crystal & space group & system & method & remark & result \\
\hline
SiO₂(101) (α-cristobalite, 4.9 single silanols/nm²) & - & reaction Y-O-H* + InMe3 → Y-O-InMe2* + CH4 (next cycle's ligand exchange; following O-H* + YCp3 → O-Y(C5H5)2* + CpH and then O-Y(C5H5)2* + H2O → O-Y(C5H5)(OH)* + CpH and then O-Y(C5H5)(OH)* + H2O → O-Y(OH)2* + CpH; the grafted Y is bonded to three O and one OH of the surface), in-plane supercell area of 1.63 nm² & transition-state theory on rev-vdW-DF2//r²SCAN+rVV10 & r2SCAN+rVV10 missed its lab check on barriers; a surface group had already gained or lost an atom, unlike in the equation; the reference surface relaxed to a lower form; the starting fragment isn't quite the equation's & log10 of the number of barrier crossings per second per free site from the gas at 1 Torr and 100 °C -1.1; log10 of the number of barrier crossings per second per free site from the gas at 1 Torr and 200 °C -1.0; log10 of the number of barrier crossings per second per free site from the gas at 1 Torr and 300 °C -0.9; log10 of the number of barrier crossings per second per free site from the gas at 1 Torr and 400 °C -0.8; log_10 k(100 °C) for barrier crossing by the adsorbed reactant (k in s⁻¹) -1.0; log_10 k(200 °C) for barrier crossing by the adsorbed reactant (k in s⁻¹) 2.0 \\
CW & P-6m2, no. 187 & vacancy-mediated migration of Fe, substitutional on the W site, paired with V_W & RPBE on r²SCAN geometries & not checked against measurements; activation energies built on it missed their lab check & migration energy in the (001) plane 3.43 eV; Em (3D), upper bound 3.90 eV; maximum saddle-point energy of the dopant-moving jumps, with the lowest dopant–vacancy pair as zero 2.33 eV \\
O dangling bond (backed by one Al) with added H near the interface of amorphous Al2O3 on monolayer WSe2 & - & d_int = 1.0 Å (in a-Al₂O₃, from interface #2) & HISS & one site in one model; a lower structure may be missing; not checked against measurements & H binding energy at fixed charge state q = 0 (free-atom reference, positive = bound) 5.25 eV \\
a-In–Ga–Zn–O with cation ratio In:Ga:Zn = 5:1:6 & - & O atom (bonded to 1 In, 1 Ga and 1 Zn at 1.84 to 2.15 Å), pristine structure from quench run 5 & DFT (r2SCAN) & such values missed their lab check; a learned potential made the glass & ¹⁷O quadrupolar coupling constant C_Q 3.37 MHz; EFG asymmetry parameter η 0.67 \\